Computed values

With r2SCAN+rVV10, we obtain for the reaction Si-O + H2O → Si-OH + H-O of one molecule with one Si-O bond in glassy TiSi2O6 (product of attack on a representative 1.61 Å Si–O bond, attacked Si initially coordinated by 4 O, leaving O by 2 Si at 134° to that bond) (remark: a learned potential made the glass; other bonds change too; the attacked bond doesn't fully break) a leaving-group distance d(Si–O_lg) at the attacked Si of 1.91 angstrom, a Si–O_mol distance at the attacked Si of 1.74 angstrom, an O(molecule)–H(transferred) distance of 2.62 angstrom and a r(leaving O···transferred H) of 0.98 angstrom.